With HSE06 hybrid DFT, we obtain for the ordered Cs₀.₅Rb₀.₅InO(010) surface in Cm (5.3 Å thick layer) an average nearest-neighbor distance ⟨d_NN⟩ of 2.342 Å and a minimum atomic pair distance r_min of 2.064 Å.
Calculations on the SrPt₂Ge(10-10) surface in P6₃/mmc (7.5 Å thick layer) with r2SCAN meta-GGA yield an average nearest-neighbor distance ⟨d_NN⟩ of 2.613 Å, a slab thickness between the outermost nuclei of 5.987 Å and a minimum atomic pair distance r_min of 2.446 Å.
Calculations on the SrCaGe(100) surface in P4/nmm (12.2 Å thick layer) with r2SCAN meta-GGA yield an average nearest-neighbor distance ⟨d_NN⟩ of 2.995 Å, a slab thickness between the outermost nuclei of 10.75 Å and a minimum atomic pair distance r_min of 2.856 Å.
With r2SCAN meta-GGA, we obtain for the Sc₂ZrCoCu₂Al₃(010) surface in Amm2 (11.3 Å thick layer) an average nearest-neighbor distance ⟨d_NN⟩ of 2.509 Å, a slab thickness between the outermost nuclei of 9.944 Å and a minimum atomic pair distance r_min of 2.381 Å.
With r2SCAN meta-GGA, we obtain for the HfZr₂NbN₄(11-20) surface in R-3m (4.8 Å thick layer) an average nearest-neighbor distance ⟨d_NN⟩ of 2.176 Å, a slab thickness between the outermost nuclei of 3.123 Å and a minimum atomic pair distance r_min of 2.156 Å.
With r2SCAN meta-GGA, we obtain for the Mg₅In(10-10) surface in R32 (7.9 Å thick layer) an average nearest-neighbor distance ⟨d_NN⟩ of 3.073 Å, a slab thickness between the outermost nuclei of 6.336 Å and a minimum atomic pair distance r_min of 3.015 Å.
Calculations on the Zr₂TiSi₂(100) surface in P4/mbm (13.6 Å thick layer) with r2SCAN meta-GGA yield an average nearest-neighbor distance ⟨d_NN⟩ of 2.588 Å, a slab thickness between the outermost nuclei of 12.45 Å and a minimum atomic pair distance r_min of 2.403 Å.
Calculations on the (10-10) surface of Y3Bi2S in P-3m1 (14.6 Å film) with r2SCAN meta-GGA yield an average nearest-neighbor distance ⟨d_NN⟩ of 2.902 Å, a slab thickness between the outermost nuclei of 13.98 Å and a minimum atomic pair distance r_min of 2.636 Å.
With r2SCAN meta-GGA, we obtain for the Ta₂W(001) surface in Cmcm (9.2 Å thick layer) an average nearest-neighbor distance ⟨d_NN⟩ of 2.740 Å, a slab thickness between the outermost nuclei of 6.907 Å and a minimum atomic pair distance r_min of 2.720 Å.
Calculations on the SrPd₂GaSn(100) surface in P4/nmm (6.9 Å thick layer) with r2SCAN meta-GGA yield an average nearest-neighbor distance ⟨d_NN⟩ of 2.700 Å, a slab thickness between the outermost nuclei of 5.047 Å and a minimum atomic pair distance r_min of 2.454 Å.
Calculations on the (11-20) surface of CoNiCu2 in R3m (5.0 Å film) with DFT (PBEsol) yield an average nearest-neighbor distance ⟨d_NN⟩ of 2.375 Å, a slab thickness between the outermost nuclei of 3.644 Å and a minimum atomic pair distance r_min of 2.322 Å.
Calculations on the Ca₃Sn(10-10) surface in P6₃/mmc (12.3 Å thick layer) with r2SCAN meta-GGA yield an average nearest-neighbor distance ⟨d_NN⟩ of 3.444 Å, a slab thickness between the outermost nuclei of 10.56 Å and a minimum atomic pair distance r_min of 3.373 Å.